[RPBE ΔSCF on r2SCAN+rVV10 geometries] clean, distorted cubic TaN(100) surface, surface Ta atom (bonded to 5 N, and to N of the adsorbate; 0.4 Å below the adsorbate-free surface's top heavy atom; one of 2 alike) beside intact adsorbed HfCp(NMe2)3, areal coverage of 0.65 per square nanometer (remark: its lab check passed, but had no case like this; the thin slab distorts; the surface is metastable, as it has a lower form; the slab is probably too thin, so it may be 0.4 eV off; a bond of the surface opens): Ta 4f7/2 core-level shift with respect to the substrate line = -0.23 eV